Crystal	Symmetry	Theory	Cell volume per atom [Å3/atom]
Mn2O4V	No. 8	DFT (r2SCAN)	11.0
NaFeN	P42/mmc	DFT (r2SCAN)	14.0
Cu3Ni7Te2	No. 115	DFT (PBE)	15.0
BaAuZnSb2	I-4m2	r²SCAN+rVV10	26.9